DFT results

Q: What does r2SCAN meta-GGA give for tetragonal Ti2NiPdCu2Al2 in P-4m2?
A: The unsigned quadrupole coupling constant (QCC) of Ni is 0.932 MHz, the highest-frequency Ni NQR line is 0.466 MHz, the palladium electric field gradient (V_zz) is -0.32 ×10²¹ V/m², the EFG asymmetry parameter η at the Pd site is 0.00, the unsigned quadrupole coupling constant (QCC) of Pd is 5.10 MHz and the highest-frequency Pd NQR line is 1.53 MHz.

Q: What does r²SCAN+rVV10 give for monoclinic BiScS2 in P2/c?
A: The unsigned quadrupole coupling constant (QCC) of Sc is 2.84 MHz, the highest-frequency Sc NQR line is 0.608 MHz, the sulfur electric field gradient (V_zz) is 5.87 ×10²¹ V/m², the EFG asymmetry parameter η at the S site is 0.01, the unsigned quadrupole coupling constant (QCC) of S is 9.86 MHz and the highest-frequency S NQR line is 4.93 MHz.